First-principles data

| crystal | space group | system | theory | volume [Å³/atom] |
|---|---|---|---|---|
| BaIrO6Rh | P312 | uniaxially strained by -1% along [0001] | HSE06 hybrid DFT | 15 |
| AlZr2 | I4/mcm | - | MACE-MPA-0 (machine-learned potential) | 21 |